formula	symmetry	functional	second-order elastic constant C13 [GPa]	second-order elastic constant C33 [GPa]	second-order elastic constant C44 [GPa]	Hill-averaged Poisson ratio	longitudinal sound velocity vl (polycrystalline) [km s⁻¹]	transverse acoustic velocity vT in polycrystalline form [km s⁻¹]
Mg2CdZn2Te5	I-4m2	PBEsol	35.38	57.06	20.32	0.334	3.576	1.785